First-principles data

Q: What does DFT (r2SCAN) give for VMoP in Pnma, orthorhombic?
A: The magnitude of the Mo quadrupole coupling constant is 2.15 MHz, the highest nuclear quadrupole resonance frequency of molybdenum is 0.644 MHz, the principal EFG component V_zz at the P site is 3.55 ×10²¹ V/m² and the asymmetry parameter of the electric field gradient at P is 0.26.